When LaAuGa6 [#123] (under 5 GPa) is calculated with HSE, the theoretical electronic band gap is 0.00 eV.
When Al5N2PAs2 [#160] is calculated with PET-OMAD-S+D3(BJ) (machine-learned potential), the lowest optical phonon frequency at Γ (imaginary shown as negative) is -28.05 cm-1.
When V2Ta3 [R-3m] (on the lattice of V2Mo3) is calculated with r²SCAN, the bulk resistivity at room temperature is 23.5 μΩ-cm.
We ran r²SCAN on TaVW4Mo2 [P-4m2] and found that its basal-plane ρe-ph at 300 K is 4.883 μΩ-cm, its phonon resistivity ρph parallel to c at T = 300 K is 4.694 μΩ-cm, its EPC constant λ is 0.208 and its electronic MFP λe (T = 300 K) is 20.55 nm.